Within HSE06 on r2SCAN geometries, an O atom (bonded to 2 In, 1 Ga and 1 Zn at 1.92 to 2.23 Å) in amorphous phase of In-Ga-Zn-O with 2:1:2 cation stoichiometry (defect-free, quenched sample 3) (remark: such values missed their lab check; a learned potential made the glass; the sign means little, as η is near 1) is found to have a ¹⁷O quadrupole coupling constant (C_Q) of -2.00 MHz.
A F–vacancy defect pair (F_O–V_O) in polar orthorhombic HfO2 (Pca21) (in its lowest form at each charge) was studied in r²SCAN (remark: not checked against measurements), where its defect relaxation volume for q = 0 equals -0.9 Å^3.